## NpB12 in No. 225
r2SCAN meta-GGA results
color coordinate L*: 72
a* (CIELAB colour): 5
CIELAB yellow-blue coordinate b*: -1
chroma (C*ab): 5

## Ni4RhCu4 in No. 139
r2SCAN meta-GGA results
color coordinate L*: 84
a* (CIELAB colour): 2
CIELAB yellow-blue coordinate b*: 5
chroma (C*ab): 5

## La2Pt3ZnGe4 in No. 115
r2SCAN meta-GGA results
color coordinate L*: 73
a* (CIELAB colour): -3
CIELAB yellow-blue coordinate b*: -1
chroma (C*ab): 3

## MgAg2Ga in No. 123
r2SCAN meta-GGA results
color coordinate L*: 90
a* (CIELAB colour): 1
CIELAB yellow-blue coordinate b*: 13
chroma (C*ab): 13

## Mg6NiIn2 in No. 189
r2SCAN meta-GGA results
color coordinate L*: 89
a* (CIELAB colour): 0.00
CIELAB yellow-blue coordinate b*: -2
chroma (C*ab): 2

## Sc2Pd4GaSn in No. 166
r2SCAN meta-GGA results
color coordinate L*: 69
a* (CIELAB colour): 16
CIELAB yellow-blue coordinate b*: 6
chroma (C*ab): 18

## BaIn2Sn3 in No. 191
r2SCAN meta-GGA results
color coordinate L*: 90
a* (CIELAB colour): 0.00
CIELAB yellow-blue coordinate b*: 3
chroma (C*ab): 3

## LaPd6Si4 in No. 187
r2SCAN meta-GGA results
color coordinate L*: 73
a* (CIELAB colour): 3
CIELAB yellow-blue coordinate b*: -2
chroma (C*ab): 3

## AuTi3S6 in R-3
r2SCAN meta-GGA results
color coordinate L*: 66
a* (CIELAB colour): -6
CIELAB yellow-blue coordinate b*: 6
chroma (C*ab): 9

## ScGe3 in No. 63
r2SCAN meta-GGA results
color coordinate L*: 84
a* (CIELAB colour): 2
CIELAB yellow-blue coordinate b*: 4
chroma (C*ab): 5

## CaIrAl4 in No. 51
r2SCAN meta-GGA results
color coordinate L*: 80
a* (CIELAB colour): -2
CIELAB yellow-blue coordinate b*: 0.00
chroma (C*ab): 2

## Ho3Pt2Ga9 in No. 71
r2SCAN meta-GGA results
color coordinate L*: 80
a* (CIELAB colour): 1
CIELAB yellow-blue coordinate b*: 0.00
chroma (C*ab): 1

## K4PdO4 in No. 87
r2SCAN meta-GGA results
color coordinate L*: 47
a* (CIELAB colour): 22
CIELAB yellow-blue coordinate b*: 24
chroma (C*ab): 33

## V3B2 in No. 127
r2SCAN meta-GGA results
color coordinate L*: 77
a* (CIELAB colour): 2
CIELAB yellow-blue coordinate b*: 1
chroma (C*ab): 2

## VCrAl in No. 156
r2SCAN meta-GGA results
color coordinate L*: 79
a* (CIELAB colour): -4
CIELAB yellow-blue coordinate b*: 1
chroma (C*ab): 4

## Y2ZrPt9 in No. 123
r2SCAN meta-GGA results
color coordinate L*: 82
a* (CIELAB colour): -2
CIELAB yellow-blue coordinate b*: -3
chroma (C*ab): 4

## LaPt3AuB in No. 191
r2SCAN meta-GGA results
color coordinate L*: 77
a* (CIELAB colour): 1
CIELAB yellow-blue coordinate b*: 2
chroma (C*ab): 3

## HfZr12Al3 in P4/mmm
r2SCAN meta-GGA results
color coordinate L*: 81
a* (CIELAB colour): -1
CIELAB yellow-blue coordinate b*: 2
chroma (C*ab): 2

## MoNi2Ir in No. 119
r2SCAN meta-GGA results
color coordinate L*: 83
a* (CIELAB colour): 0.00
CIELAB yellow-blue coordinate b*: -3
chroma (C*ab): 3

## CaMg2In8 in No. 12
r2SCAN meta-GGA results
color coordinate L*: 93
a* (CIELAB colour): 0.00
CIELAB yellow-blue coordinate b*: 0.00
chroma (C*ab): 0.00

## In4GeS3 in No. 59
r²SCAN+rVV10 results
color coordinate L*: 66
a* (CIELAB colour): -1
CIELAB yellow-blue coordinate b*: -3
chroma (C*ab): 3

## BaIn2Bi in No. 123
r²SCAN+rVV10 results
color coordinate L*: 86
a* (CIELAB colour): 2
CIELAB yellow-blue coordinate b*: 0.00
chroma (C*ab): 2

## Y3Pt2 in No. 127
r2SCAN meta-GGA results
color coordinate L*: 78
a* (CIELAB colour): 1
CIELAB yellow-blue coordinate b*: 9
chroma (C*ab): 9

## CaPd2Zn4 in P42/mnm
r2SCAN meta-GGA results
color coordinate L*: 83
a* (CIELAB colour): -4
CIELAB yellow-blue coordinate b*: 12
chroma (C*ab): 13

## YSc4Cu5 in No. 123
r2SCAN meta-GGA results
color coordinate L*: 70
a* (CIELAB colour): 3
CIELAB yellow-blue coordinate b*: 13
chroma (C*ab): 13

## Ba2Pt3CuSb4 in P-4m2
r2SCAN meta-GGA results
color coordinate L*: 70
a* (CIELAB colour): 2
CIELAB yellow-blue coordinate b*: 1
chroma (C*ab): 3

## Sr2Pd3Al4Si in No. 115
r2SCAN meta-GGA results
color coordinate L*: 86
a* (CIELAB colour): -5
CIELAB yellow-blue coordinate b*: 8
chroma (C*ab): 10

## AgIn2Ga2 in P4/mbm
r2SCAN meta-GGA results
color coordinate L*: 93
a* (CIELAB colour): 0.00
CIELAB yellow-blue coordinate b*: 0.00
chroma (C*ab): 0.00

## La5Au3 in No. 193
r2SCAN meta-GGA results
color coordinate L*: 86
a* (CIELAB colour): 0.00
CIELAB yellow-blue coordinate b*: 7
chroma (C*ab): 7

## BaAuP in No. 63
r²SCAN+rVV10 results
color coordinate L*: 66
a* (CIELAB colour): 3
CIELAB yellow-blue coordinate b*: -4
chroma (C*ab): 5

## Nb3VC2As2 in No. 156
r2SCAN meta-GGA results
color coordinate L*: 78
a* (CIELAB colour): 1
CIELAB yellow-blue coordinate b*: 7
chroma (C*ab): 7

## TiNiB3 in Cmcm
r2SCAN meta-GGA results
color coordinate L*: 78
a* (CIELAB colour): -1
CIELAB yellow-blue coordinate b*: 4
chroma (C*ab): 5